Simulation summary

[DFT-r2SCAN] GeSiO4 (Cmmm), Sb substituting for Ge, 1 in 4: substitution energy = 3.96 eV
[TPSS] B6P5As (Cm), S substituting for P (site 4 of 5), 1 in 15 (remark: doubtful: it includes the strain energy of another functional's geometry): substitution energy = 1.77 eV
[DFT-PBEsol] SnS2 (I41/amd), Br substituting for S, 1 in 16: substitution energy = -0.40 eV
[DFT-PBEsol] Ge3Si7 (Cm), Sb substituting for Ge (site 1 of 3), 1 in 9: substitution energy = 0.95 eV
[LAK] Al₃N₂P (No. 156), Zn_{Al} center (site 3 of 6), substitution level 1/18 (remark: doubtful: it includes the strain energy of another functional's geometry): substitution energy = 1.09 eV
[DFT-r2SCAN] NbMoSe₄ (No. 187), W_{Mo} center, substitution level 1/4 (remark: doubtful: it includes the strain energy of another functional's geometry): substitution energy = 0.41 eV
[PET-MAD-S 1.6 (machine-learned potential)] MoB₄ (molybdenum tetraboride) (No. 71), Cd_{B} center, substitution level 1/20: substitution energy = 3.85 eV
[PW91] Hf2TiCN2 (I4mm), Sn substituting for Ti, 1 in 5 (remark: doubtful: it includes the strain energy of another functional's geometry): substitution energy = 5.61 eV
[PBE+D3(BJ)] TaWMo2Se8 (P3m1), Sb substituting for Se (site 5 of 8), 1 in 24: substitution energy = 1.89 eV
[MACE-MPA-0 (machine-learned potential)] TiZrCN (No. 160), Sn_{Zr} center, substitution level 1/7: substitution energy = 5.13 eV
[MACE-MPA-0 (machine-learned potential)] rock-salt hafnium nitride (No. 225), Mo_{Hf} center, substitution level 1/16: substitution energy = 2.76 eV
[vdW-DF-C09] AlBN₂ (No. 156), Ge_{Al} center, substitution level 1/9 (remark: doubtful: it includes the strain energy of another functional's geometry): substitution energy = 5.18 eV
[DFT-PBEsol] ordered HgS₀.₅Se₀.₅ (No. 156), I_{Se} center, substitution level 1/9: substitution energy = -0.01 eV
[DFT-PBEsol] Ge₂PBr, C_{P} center in a sheet, biaxial ε_∥ = +2%, doping level 1 in 8: substitution energy = 2.35 eV
[PET-OMAD-S+D3(BJ) (machine-learned potential)] stannite CZTS, In_{Zn} center, substitution level 1/4: substitution energy = 0.87 eV
[DFT-r2SCAN] Ni₂AuSn (No. 123), In_{Sn} center, substitution level 1/8 (remark: doubtful: it includes the strain energy of another functional's geometry): substitution energy = -0.31 eV
[DFT-r2SCAN] HfTiSi₃Ge (No. 8), Mg_{Ti} center (site 1 of 2), substitution level 1/4: substitution energy = 2.56 eV
[DFT-r2SCAN] Si₂GeN₄ (No. 11), S_{N} center (site 4 of 4), substitution level 1/16 (remark: doubtful: it includes the strain energy of another functional's geometry): substitution energy = 3.48 eV
[PBE+D3(BJ)] MgZnSn₂O₆ (No. 146), Sb_{Sn} center (site 2 of 2), substitution level 1/8 (remark: doubtful: it includes the strain energy of another functional's geometry): substitution energy = 1.69 eV
[DFT-r2SCAN] BiTaN2S (P-6m2), Cd substituting for Bi, 1 in 6: substitution energy = -0.60 eV
[PET-OMat-S (machine-learned potential)] cotunnite lead fluoride, Bi_{Pb} center, substitution level 1/8: substitution energy = 1.94 eV
[optB88-vdW] monoclinic niobium ditelluride (No. 12), Ta_{Nb} center (site 1 of 2), substitution level 1/9 (remark: doubtful: it includes the strain energy of another functional's geometry): substitution energy = 0.33 eV
[PET-MAD-S 1.6 (machine-learned potential)] ZnSnPAs (Pmm2), Al substituting for Zn, 1 in 8: substitution energy = -0.34 eV
[SevenNet-l3i5 (machine-learned potential)] TiHfCN (No. 160), P_{C} center, substitution level 1/7: substitution energy = 0.69 eV